Computed values

When Ti diffusion along the Σ3(112)[11̄0] symmetric tilt GB in fcc Cu is calculated with RPBE (remark: the same calculation in r2SCAN missed its lab check), the vacancy-mediated migration barrier of substitutional Ti on Cu sites along [11̄0], as an Ti–vacancy pair is 0.46 eV, the vacancy-mediated migration barrier of substitutional Ti on Cu sites along [111̄], as an Ti–vacancy pair is 0.83 eV, the migration activation energy Em of interstitial(cy) Ti parallel to [11̄0] is 0.63 eV and the migration activation energy Em of interstitial(cy) Ti parallel to [111̄] is 0.81 eV.